When CSe2 (space group Cmce) (at 2 GPa) is calculated with PET-MAD-S 1.6+D3(BJ) (machine-learned potential), the enthalpy relative to the P42/mnm structure is -37.80 meV/atom.
When Hf2ZrVMn2Si4 (space group Cm, No. 8) is calculated with DFT-r2SCAN, the shortest distance from Mn to its first shell of neighbours is 2.216 Å and the longest distance from Mn to its first shell of neighbours is 2.392 Å.
We ran DFT-PBEsol on Ge3Si2C (space group Cm, No. 8) (under 6 GPa pressure) and found that its volume is 17 Å³ per atom.
When In2AlP2As (space group Cm, No. 8) (constrained to the In2GaP2As lattice) is calculated with evGW0@r²SCAN, the calculated band gap is 1.8 eV.
When Hf2GaAl3 (space group R-3m, No. 166) is calculated with DFT-PBEsol, the lowest optical phonon at the zone centre (negative if imaginary) is 103.6 cm⁻¹.
We ran PET-OMat-S (machine-learned potential) on TaMnAu6 (space group C2/m, No. 12) and found that its volume is 17 Å³ per atom.
When Ga2AlAs2Sb (space group P3m1, No. 156) is calculated with WC, the formation energy is -0.2 eV per atom.
When Cr2ZnGa (space group I4/mmm, No. 139) is calculated with PET-OMat-S (machine-learned potential), the bulk modulus is 82 GPa.